Calculations on a neutral S interstitial in Zn2SSe (R3m) (28-atom cell) with HSE06@PBE yield a calculated width of the largest electronic gap close to EF of 2.734 eV and a calculated electronic gap between occupied and empty levels of 2.734 eV.

With HSE06@PBE, we obtain for a neutral tellurium-on-selenium antisite (TeSe) (site 2 of 2) in trigonal Cd3SSeTe (P3m1, No. 156) (36-atom simulation cell) a calculated width of the largest electronic gap close to EF of 0.781 eV and a calculated electronic gap between occupied and empty levels of 0.781 eV.